First-principles data

| crystal | space group | method | bulk modulus [GPa] |
|---|---|---|---|
| Al4P3As | P-4m2, #115 | GFN1-xTB (tight binding) | 69 |
| Ta2RuAl5 | P4/mmm, #123 | MACE-MPA-0 (machine-learned potential) | 173 |